Calculations on AlN:Se (P63mc, [Se] = 1.3×10²¹ cm⁻³, 2.78% of N sites) (periodic array of neutral dopants, undoped r2SCAN lattice, site symmetry m, no SOC) with TASK on r2SCAN geometries (remark: not checked against measurements) yield a zone-folding-corrected conduction-band group velocity relative to the undoped band's, at the Fermi level that one electron per dopant would give of 0.89, a Bloch character of the unfolded conduction band at the filling level for one electron per dopant atom of 69 %, a site-projected CB weight on Se (at the filling level for 1 electron/dopant) of 1.9 % and a host CB weight on the substitution site before doping (at EF for one electron per dopant) of 1.0 %.

Calculations on carbon-doped cubic BN (space group F-43m), 3.12% N-site substitution, 2.7×10²¹ cm⁻³ (neutral impurities periodically arranged on sites of -43m symmetry, undoped crystal's r2SCAN cell dimensions, no spin-orbit interaction) with r²SCAN (remark: not checked against measurements; another form is close in energy, and other methods may prefer it) yield a ratio of doped to pristine band group velocity at the Fermi level, with supercell folding corrected for of 0.93, a spectral weight of the unfolded band at the Fermi surface of 72 %, a C character of the band at the Fermi surface of 14 % and a wavefunction weight of the undoped band on the replaced atom at kF of 2.6 %.

With HSE06 on r2SCAN geometries, we obtain for Zn-doped AlP (F-43m, 7.6×10²⁰ cm⁻³, 3.12% of Al sites substituted) (neutral dopants arranged periodically, fixed undoped r2SCAN cell, without spin-orbit interaction) (remark: not checked against measurements) a ratio of doped to pristine band group velocity at the Fermi level, with supercell folding corrected for of 0.99, a spectral weight of the unfolded band at the Fermi surface of 82 %, a Zn character of the band at the Fermi surface of 4.1 % and a wavefunction weight of the undoped band on the replaced atom at kF of 0.5 %.

With TASK on r2SCAN geometries, we obtain for α-Ga2O3:Sn (R-3c) with Sn_Ga on 3.12% of Ga sites, 1.3×10²¹ cm⁻³ (neutral dopants arranged periodically, fixed undoped r2SCAN cell, without spin-orbit interaction) (remark: not checked against measurements) a ratio of doped to pristine band group velocity at the Fermi level, with supercell folding corrected for of 0.97, a spectral weight of the unfolded band at the Fermi surface of 87 %, a Sn character of the band at the Fermi surface of 9.4 % and a wavefunction weight of the undoped band on the replaced atom at kF of 1.7 %.

With TASK on r2SCAN geometries, we obtain for lutetium-doped In2O3 (Ia-3) containing 4.8×10²⁰ cm⁻³ of substitutional Lu_In (1.56% of that sublattice) (periodically repeated neutral dopants, site with 6 O neighbors and point symmetry 2, r2SCAN lattice constants of the pristine host, no SOC) (remark: not checked against measurements; another form is close in energy, and other methods may prefer it) a zone-folding-corrected conduction-band group velocity relative to the undoped band's, at the Fermi level that one electron per dopant would give of 0.99, a Bloch character of the unfolded conduction band at the filling level for one electron per dopant atom of 99 %, a site-projected CB weight on Lu (at the filling level for 1 electron/dopant) of 0.3 % and a host CB weight on the substitution site before doping (at EF for one electron per dopant) of 0.9 %.

Calculations on Bi-doped InSb (F-43m, 9.0×10²⁰ cm⁻³, 6.25% of Sb sites substituted) (non-SOC calculation, ordered array of charge-neutral dopants, undoped r2SCAN+rVV10 cell parameters) with TASK on r2SCAN geometries (remark: not checked against measurements) yield a zone-folding-corrected conduction-band group velocity relative to the undoped band's, at the Fermi level that one electron per dopant would give of 1.01, a Bloch character of the unfolded conduction band at the filling level for one electron per dopant atom of 98 %, a site-projected CB weight on Bi (at the filling level for 1 electron/dopant) of 3.4 % and a host CB weight on the substitution site before doping (at EF for one electron per dopant) of 3.3 %.

With LAK on r2SCAN geometries, we obtain for zirconium-doped cubic SrTiO3 (space group Pm-3m), 12.5% Ti-site substitution, 2.1×10²¹ cm⁻³ (neutral dopants arranged periodically, fixed undoped r2SCAN cell, without spin-orbit interaction) (remark: not checked against measurements; forms that distort the whole host were lower) a zone-folding-corrected conduction-band group velocity relative to the undoped band's, at the Fermi level that one electron per dopant would give of 1, a Bloch character of the unfolded conduction band at the filling level for one electron per dopant atom of 95 %, a site-projected CB weight on Zr (at the filling level for 1 electron/dopant) of 4.6 % and a host CB weight on the substitution site before doping (at EF for one electron per dopant) of 12 %.

With HSE06 on r2SCAN geometries, we obtain for MgZnO2 in space group Pmc2₁ doped to 2.6×10²¹ cm⁻³ with Al on the Zn sublattice (12.5% of sites) (long-range-ordered alloy, regularly spaced neutral dopants, constrained to the pristine r2SCAN cell, no SO coupling) (remark: not checked against measurements) a ratio of doped to pristine band group velocity at the Fermi level, with supercell folding corrected for of 1.04, a spectral weight of the unfolded band at the Fermi surface of 98 %, an Al character of the band at the Fermi surface of 1.6 % and a wavefunction weight of the undoped band on the replaced atom at kF of 3.9 %.

With TASK on r2SCAN geometries, we obtain for BAs (space group F-43m) doped with Sn to 1.1×10²¹ cm⁻³ (3.12% substitution of B) (neutral dopants arranged periodically, fixed undoped r2SCAN cell, without spin-orbit interaction) (remark: not checked against measurements) a ratio of doped to pristine band group velocity at the Fermi level, with supercell folding corrected for of 0.96, a spectral weight of the unfolded band at the Fermi surface of 78 %, a Sn character of the band at the Fermi surface of 7.5 % and a wavefunction weight of the undoped band on the replaced atom at kF of 1.4 %.

Calculations on S-doped AlAs (F-43m, 3.4×10²⁰ cm⁻³, 1.56% of As sites substituted) (neutral dopants arranged periodically, fixed undoped r2SCAN cell, without spin-orbit interaction) with TASK on r2SCAN geometries (remark: not checked against measurements) yield a ratio of doped to pristine band group velocity at the Fermi level, with supercell folding corrected for of 1, a spectral weight of the unfolded band at the Fermi surface of 96 %, a S character of the band at the Fermi surface of 2.3 % and a wavefunction weight of the undoped band on the replaced atom at kF of 0.7 %.

With TASK on r2SCAN geometries, we obtain for W-doped InGaZnO4 (R3m, 4% of Zn sites, 4.9×10²⁰ cm⁻³) (Ga and Zn on distinct layers, neutral supercell dopants, host r2SCAN lattice constants, 3m site symmetry, SOC neglected) (remark: not checked against measurements) a ratio of doped to pristine band group velocity at the Fermi level, with supercell folding corrected for of 1.02, a spectral weight of the unfolded band at the Fermi surface of 96 %, a W character of the band at the Fermi surface of 0.3 % and a wavefunction weight of the undoped band on the replaced atom at kF of 0.3 %.

Calculations on InGaZnO4 (R3m) with Ta on 6.25% of the Zn sites (7.7×10²⁰ cm⁻³) (crystal with Ga and Zn in separate layers, periodic array of neutral dopants, at the undoped r2SCAN lattice, site symmetry m, no spin-orbit coupling) with LAK on r2SCAN geometries (remark: not checked against measurements) yield a ratio of doped to pristine band group velocity at the Fermi level, with supercell folding corrected for of 0.97, a spectral weight of the unfolded band at the Fermi surface of 94 %, a Ta character of the band at the Fermi surface of 1.9 % and a wavefunction weight of the undoped band on the replaced atom at kF of 0.5 %.

Calculations on InGaZnO4 (R3m) with Se on 11.1% of the Ga sites (1.4×10²¹ cm⁻³) (crystal with Ga and Zn in separate layers, periodic array of neutral dopants, at the undoped r2SCAN lattice, site symmetry m, no spin-orbit coupling) with HSE06 on r2SCAN geometries (remark: not checked against measurements; another form is close in energy, and other methods may prefer it) yield a zone-folding-corrected conduction-band group velocity relative to the undoped band's, at the Fermi level that one electron per dopant would give of 0.95, a Bloch character of the unfolded conduction band at the filling level for one electron per dopant atom of 85 %, a site-projected CB weight on Se (at the filling level for 1 electron/dopant) of 2.5 % and a host CB weight on the substitution site before doping (at EF for one electron per dopant) of 1.8 %.

Calculations on S-doped AlP (F-43m, 3.8×10²⁰ cm⁻³, 1.56% of P sites substituted) (neutral dopants arranged periodically, fixed undoped r2SCAN cell, without spin-orbit interaction) with TASK on r2SCAN geometries (remark: not checked against measurements) yield a ratio of doped to pristine band group velocity at the Fermi level, with supercell folding corrected for of 1.01, a spectral weight of the unfolded band at the Fermi surface of 95 %, a S character of the band at the Fermi surface of 1.8 % and a wavefunction weight of the undoped band on the replaced atom at kF of 0.8 %.

With LAK on r2SCAN geometries, we obtain for Sb-doped InP (F-43m, 6.1×10²⁰ cm⁻³, 3.12% of P sites substituted) (non-SOC calculation, ordered array of charge-neutral dopants, undoped r2SCAN+rVV10 cell parameters) (remark: not checked against measurements) a zone-folding-corrected conduction-band group velocity relative to the undoped band's, at the Fermi level that one electron per dopant would give of 1.01, a Bloch character of the unfolded conduction band at the filling level for one electron per dopant atom of 96 %, a site-projected CB weight on Sb (at the filling level for 1 electron/dopant) of 0.8 % and a host CB weight on the substitution site before doping (at EF for one electron per dopant) of 1.3 %.

Calculations on GaAs (F-43m) with Ca on 6.25% of the Ga sites (1.4×10²¹ cm⁻³) (periodic array of neutral dopants, at the undoped r2SCAN lattice, no spin-orbit coupling) with TASK on r2SCAN geometries (remark: not checked against measurements; the mass is rough, as the band is strongly mixed) yield a ratio of doped to pristine band group velocity at the Fermi level, with supercell folding corrected for of 0.62.

Calculations on Si3Ge (space group P-4m2) in which C replaces 0.521% of the Si atoms (1.9×10²⁰ cm⁻³) (ordered alloy, periodic array of neutral dopants, site next to 4 Si, undoped r2SCAN lattice, site symmetry -42m, no SOC) with r²SCAN (remark: not checked against measurements; another form is close in energy, and other methods may prefer it) yield a zone-folding-corrected conduction-band group velocity relative to the undoped band's, at the Fermi level that one electron per dopant would give of 1.01, a Bloch character of the unfolded conduction band at the filling level for one electron per dopant atom of 99 %, a site-projected CB weight on C (at the filling level for 1 electron/dopant) of 0.1 % and a host CB weight on the substitution site before doping (at EF for one electron per dopant) of 0.3 %.

With TASK on r2SCAN geometries, we obtain for ZnSe (space group F-43m) doped with As to 1.4×10²¹ cm⁻³ (6.25% substitution of Se) (neutral dopants arranged periodically, fixed undoped r2SCAN cell, without spin-orbit interaction) (remark: not checked against measurements; the mass is rough, as the band is strongly mixed) a ratio of doped to pristine band group velocity at the Fermi level, with supercell folding corrected for of 1.02.

Calculations on Ca-doped InAs (F-43m, 2.8×10²⁰ cm⁻³, 1.56% of In sites substituted) (non-SOC calculation, ordered array of charge-neutral dopants, undoped r2SCAN+rVV10 cell parameters) with TASK on r2SCAN geometries (remark: not checked against measurements) yield a ratio of doped to pristine band group velocity at the Fermi level, with supercell folding corrected for of 0.89, a spectral weight of the unfolded band at the Fermi surface of 93 %, a Ca character of the band at the Fermi surface of 1.3 % and a wavefunction weight of the undoped band on the replaced atom at kF of 0.4 %.

With r²SCAN, we obtain for Se-doped GaP (F-43m, 3.9×10²⁰ cm⁻³, 1.56% of P sites substituted) (neutral dopants arranged periodically, fixed undoped r2SCAN cell, without spin-orbit interaction) (remark: not checked against measurements) a ratio of doped to pristine band group velocity at the Fermi level, with supercell folding corrected for of 1.01, a spectral weight of the unfolded band at the Fermi surface of 87 %, a Se character of the band at the Fermi surface of 2.6 % and a wavefunction weight of the undoped band on the replaced atom at kF of 0.6 %.

Calculations on Mg-doped GaP (F-43m, 3.9×10²⁰ cm⁻³, 1.56% of Ga sites substituted) (neutral dopants arranged periodically, fixed undoped r2SCAN cell, without spin-orbit interaction) with r²SCAN (remark: not checked against measurements) yield a ratio of doped to pristine band group velocity at the Fermi level, with supercell folding corrected for of 0.95, a spectral weight of the unfolded band at the Fermi surface of 93 %, a Mg character of the band at the Fermi surface of 0.5 % and a wavefunction weight of the undoped band on the replaced atom at kF of 0.4 %.

With TASK on r2SCAN geometries, we obtain for Se-doped BAs (F-43m, 5.7×10²⁰ cm⁻³, 1.56% of As sites substituted) (neutral dopants arranged periodically, fixed undoped r2SCAN cell, without spin-orbit interaction) (remark: not checked against measurements) a ratio of doped to pristine band group velocity at the Fermi level, with supercell folding corrected for of 0.96, a spectral weight of the unfolded band at the Fermi surface of 83 %, a Se character of the band at the Fermi surface of 5.2 % and a wavefunction weight of the undoped band on the replaced atom at kF of 0.9 %.

With HSE06 on r2SCAN geometries, we obtain for 1.56 at.% Zn-substituted Ge (Fd-3m, impurity density 6.8×10²⁰ cm⁻³) (neutral dopants arranged periodically, fixed undoped r2SCAN cell, without spin-orbit interaction, Ec evaluated at L) (remark: not checked against measurements) a ratio of doped to pristine band group velocity at the Fermi level, with supercell folding corrected for of 1.01, a spectral weight of the unfolded band at the Fermi surface of 74 %, a Zn character of the band at the Fermi surface of 5.5 % and a wavefunction weight of the undoped band on the replaced atom at kF of 1.6 %.

Calculations on BAs (space group F-43m) doped with Zn to 1.1×10²¹ cm⁻³ (3.12% substitution of B) (neutral dopants arranged periodically, fixed undoped r2SCAN cell, without spin-orbit interaction) with r²SCAN (remark: not checked against measurements) yield a ratio of doped to pristine band group velocity at the Fermi level, with supercell folding corrected for of 0.95, a spectral weight of the unfolded band at the Fermi surface of 74 %, a Zn character of the band at the Fermi surface of 7.0 % and a wavefunction weight of the undoped band on the replaced atom at kF of 1.4 %.

Calculations on C-doped InSb (F-43m, 9.0×10²⁰ cm⁻³, 6.25% of Sb sites substituted) (non-SOC calculation, ordered array of charge-neutral dopants, undoped r2SCAN+rVV10 cell parameters) with r²SCAN (remark: not checked against measurements) yield a ratio of doped to pristine band group velocity at the Fermi level, with supercell folding corrected for of 0.94, a spectral weight of the unfolded band at the Fermi surface of 86 %, a C character of the band at the Fermi surface of 1.3 % and a wavefunction weight of the undoped band on the replaced atom at kF of 4.9 %.

With r²SCAN, we obtain for InGaZnO4 (R3m) with Hf on 4% of the Zn sites (4.9×10²⁰ cm⁻³) (crystal with Ga and Zn in separate layers, periodic array of neutral dopants, at the undoped r2SCAN lattice, no spin-orbit coupling) (remark: not checked against measurements) a ratio of doped to pristine band group velocity at the Fermi level, with supercell folding corrected for of 1, a spectral weight of the unfolded band at the Fermi surface of 98 %, a Hf character of the band at the Fermi surface of 0.3 % and a wavefunction weight of the undoped band on the replaced atom at kF of 0.3 %.

Calculations on Be-doped GaP (F-43m, 3.9×10²⁰ cm⁻³, 1.56% of Ga sites substituted) (neutral dopants arranged periodically, fixed undoped r2SCAN cell, without spin-orbit interaction) with r²SCAN (remark: not checked against measurements) yield a ratio of doped to pristine band group velocity at the Fermi level, with supercell folding corrected for of 0.99, a spectral weight of the unfolded band at the Fermi surface of 99 %, a Be character of the band at the Fermi surface of 0.4 % and a wavefunction weight of the undoped band on the replaced atom at kF of 0.4 %.

With TASK on r2SCAN geometries, we obtain for α-Ga2O3:Ta (R-3c) with Ta_Ga on 3.12% of Ga sites, 1.3×10²¹ cm⁻³ (periodic array of neutral dopants, undoped r2SCAN lattice, site symmetry 1, no SOC) (remark: not checked against measurements; another form is close in energy, and other methods may prefer it; the mass is rough, as the band is strongly mixed; dopant states pin the Fermi level, so the carrier count is an estimate) a band velocity relative to the undoped band's (corrected for the array's band folding, conduction band, at the level that 0.5 electrons per dopant would reach) of 0.90.

Calculations on ZnO:Bi (P63mc, [Bi] = 2.6×10²¹ cm⁻³, 6.25% of Zn sites) (neutral dopants arranged periodically, fixed undoped r2SCAN cell, without spin-orbit interaction) with HSE06 on r2SCAN geometries (remark: not checked against measurements; the mass is rough, as the band is strongly mixed) yield a ratio of doped to pristine band group velocity at the Fermi level, with supercell folding corrected for of 0.81.

Calculations on Te-doped 2H-MoSe2 (P63/mmc, 6.25% of Se sites substituted, 2.0×10²¹ cm⁻³) (layered bulk, neutral dopants in a periodic supercell, undoped r2SCAN+rVV10 lattice parameters, without SOC) with TASK on r2SCAN+rVV10 geometries (remark: not checked against measurements) yield a zone-folding-corrected conduction-band group velocity relative to the undoped band's, at the Fermi level that one electron per dopant would give of 1.04, a Bloch character of the unfolded conduction band at the filling level for one electron per dopant atom of 96 %, a site-projected CB weight on Te (at the filling level for 1 electron/dopant) of 1.8 % and a host CB weight on the substitution site before doping (at EF for one electron per dopant) of 1.1 %.

With r²SCAN, we obtain for wurtzite CdSe (P63mc) with I on 2.78% of the Se sites (4.9×10²⁰ cm⁻³) (periodic array of neutral dopants, at the undoped r2SCAN+rVV10 lattice, no spin-orbit coupling) (remark: not checked against measurements) a ratio of doped to pristine band group velocity at the Fermi level, with supercell folding corrected for of 0.99, a spectral weight of the unfolded band at the Fermi surface of 99 %, an I character of the band at the Fermi surface of 1.2 % and a wavefunction weight of the undoped band on the replaced atom at kF of 1.5 %.

With TASK on r2SCAN geometries, we obtain for Cd-doped GaP (F-43m, 7.7×10²⁰ cm⁻³, 3.12% of Ga sites substituted) (neutral dopants arranged periodically, fixed undoped r2SCAN cell, without spin-orbit interaction) (remark: not checked against measurements) a ratio of doped to pristine band group velocity at the Fermi level, with supercell folding corrected for of 0.96, a spectral weight of the unfolded band at the Fermi surface of 83 %, a Cd character of the band at the Fermi surface of 4.7 % and a wavefunction weight of the undoped band on the replaced atom at kF of 0.8 %.